formula, symmetry, method, result
rhombohedral lanthanum cobalt indium oxide LaCoInO5, No. 148, r²SCAN+U, calculated minimum direct energy gap 1.15 eV
orthorhombic GaAsSe, No. 62, r2SCAN meta-GGA, D_calc 4.77 g/cm3; energy relative to competing phases 17 meV atom⁻¹; cohesion energy 3.23 eV atom⁻¹
tetragonal V2SF4, No. 129, r2SCAN meta-GGA, D_calc 3.33 g/cm3; energy relative to competing phases 173 meV atom⁻¹; cohesion energy 4.88 eV atom⁻¹
trigonal tantalum osmium carbide Ta21Os8C18, No. 147, r2SCAN meta-GGA, cell volume per atom 12.2 Å^3/atom